Simulation summary

a Ge dangling bond (backed by two Ge and one O) with added F near the interface of SiO2 on Ge(001), 0.6 Å into the Ge from interface 1 by DFT (r2SCAN) (remark: one site in one model; shallow levels aren't counted; a lower structure may be missing) -> stable defect charge state q from VBM to CBM of Ge 0.00 e
a Ge dangling bond (backed by two Ge and one O) with P in place of the Ge near the interface of Al2O3 on Ge(001), 0.8 Å into the Ge from interface 1, the upper (001) face of Ge against Al2O3 by DFT (r2SCAN) (remark: one site in one model; shallow levels aren't counted) -> stable defect charge state q from VBM to CBM of Ge 0.00 e